Calculated properties

compound  space group  method  result
Hf₄C₂BiTe  P6̄m2  r2SCAN meta-GGA  distance between the nearest hafnium and carbon atoms 2.31 Å; distance between the nearest hafnium and tellurium atoms 2.93 Å; distance between the nearest hafnium and bismuth atoms 3.08 Å
Ag₂ZrTi₂S₆  P3̄1m  r2SCAN meta-GGA  Ti-site Vzz -0.26 ×10²¹ V/m²; quadrupole asymmetry parameter for titanium 0.00; magnitude of the Ti quadrupole coupling constant 1.53 MHz; frequency of the uppermost Ti NQR line 0.327 MHz; S-site Vzz -3.14 ×10²¹ V/m²; quadrupole asymmetry parameter for sulfur 0.26
Sc₆MnCu₅  Immm  r2SCAN meta-GGA  net spin moment 0.00 μB per atom
FeCo₃  Pm3̄m  r2SCAN meta-GGA  saturation magnetization 2.15 T; Fermi-level spin polarization -54 %